Calculated properties

GaScAl2N4 in Pm by optB88-vdW => electron band mass 0.28 mₑ
monoclinic AgP<sub>2</sub>SbSe<sub>6</sub> in C2, monoclinic by r2SCAN+rVV10 => electron band mass 0.64 mₑ
WTeMoO9 in P3m1 by r²SCAN => electron band mass 0.64 mₑ
monoclinic NbO<sub>4</sub>Y in P2/c, monoclinic by GGA-PBEsol => electron band mass 1.80 mₑ
WMoS2Te2 in Cm, sheet, 1 layer by r2SCAN+D3(BJ) => electron band mass 0.62 mₑ
ZrNCl in R-3m by PBE+D3(BJ) => electron band mass 0.85 mₑ
rhombohedral LiNaO<sub>6</sub>TaV in R3, rhombohedral by DFT-LDA => electron band mass 2.20 mₑ
tetragonal CdTeMoO6 in P-42_1m, two-dimensional structure, 2-layer slab by DFT-LDA => electron band mass 1.09 mₑ
hexagonal AsCa<sub>4</sub>Cd<sub>4</sub>Cl<sub>4</sub>P<sub>3</sub> in P-6m2, hexagonal by GGA-PBE (remark: doubtful: the gap is so narrow that the bands may be inverted) => electron band mass 0.03 mₑ
orthorhombic Mg<sub>3</sub>O<sub>3</sub>SZn in Amm2, orthorhombic by mBJ => electron band mass 0.37 mₑ
hexagonal GaS in P6<sub>3</sub>mc, hexagonal, 2D slab, 3L by RPBE+D3 => electron band mass 0.54 mₑ
triclinic Al<sub>2</sub>Br<sub>8</sub>InTl in P-1, triclinic by DFT-LDA (remark: doubtful) => electron band mass 0.77 mₑ